First-principles data

Q: What does N12 give for trigonal PtNiSi in P3m1 (+2.4% strain applied along the [1-100] axis) (remark: doubtful: it relaxed to a cell whose proportions differ from the given one's by over 8%)?
A: The density of states N(E) averaged over approximately E$_{F}$ ± 0.2 eV is 0.451 states/eV per atom, the E$_{strained}$ − E$_{unstrained}$ is 2.211 meV atom⁻¹ and the uniaxial stress (tension positive) is 2.187 GPa.